formula  system  functional  longest Zr–O(H2O) bond [Å]
[Zr(C$_{4}$H$_{5}$NO$_{4}$)(OH)$_{2}$(H$_{2}$O)$_{2}$] species in an aqueous medium  distorted pentagonal bipyramidal, singlet, ligand bound by 1 amine N and 2 carboxyl O; ligand, in any protonation state: L-aspartate  B3LYP-D4/C-PCM with no outer waters  2.366